Computed values

H2(ads) → 2 H(ads) on Mo(110) covered with 1.1 C6H6 nm⁻², 1.75 nm² surface supercell by RPBE//rev-vdW-DF2 (remark: not checked against measurements) → energy change of the surface reaction, each species adsorbed on its own -0.99 eV
SiOCH model surface of methylated a-SiO2 (2.8 Si-CH3/nm², 1.4 OH/nm²), reaction Ru(chd)(CO)3 → Ru(chd)(CO)2* + CO (Ru(chd)(CO)3 = tricarbonyl(1,3-cyclohexadiene)ruthenium), 1.45 nm² surface unit cell by HSE06-D3(BJ)//r2SCAN+rVV10 (remark: not checked against measurements; one patch of a glass that a learned potential made; the slab may have a lower form) → E(adsorbed products) − E(separated reactants) 0.54 eV, reaction energy from the separated reactants to the separated products 0.91 eV, energy of desorption of the volatile product 0.37 eV
chain-C6(ad) → CCCC(ad) + C2(ad) on ruthenium (0001), chain-C6: a chain of bare carbon atoms by rev-vdW-DF2 (remark: not checked against measurements) → energy change of the surface reaction, each species adsorbed on its own 0.01 eV
Cl-covered Rh(111) (1.0 Cl atoms per nm² on the terrace), etch step *RhCl + *Cl → RhCl2(g) (the Rh is an adatom, and takes Cl from the terrace), surface unit cell of 0.99 nm² by RPBE//r2SCAN+rVV10 (remark: not checked against measurements; its electronic state is in doubt; r2SCAN+rVV10's magnetism here may be an artefact) → surface reaction energy before product desorption -0.29 eV
WO2Br* → WO2* + Br* on W(110) by r2SCAN+rVV10//rev-vdW-DF2 (remark: this method puts whole depositions too far uphill) → energy change of the surface reaction, each species adsorbed on its own -0.69 eV
the reaction SiH* → H* + Si* on Si/Ti-terminated C54-TiSi2(131) (axes a < b < c) by RPBE//rev-vdW-DF2 (remark: not checked against measurements) → energy change of the surface reaction, each species adsorbed on its own -0.04 eV
*CH3NC(CH3)N + *O → *CH3C(N)NCH2 + *OH on Cu(111) by rev-vdW-DF2 (remark: not checked against measurements) → energy change of the surface reaction, each species adsorbed on its own 0.21 eV
the reaction CH2CHC(O)CHCCC* → CH2CC(O)CHCCC* + H* on Ir(211) by r2SCAN+rVV10//rev-vdW-DF2 (remark: not checked against measurements) → energy change of the surface reaction, each species adsorbed on its own 0.12 eV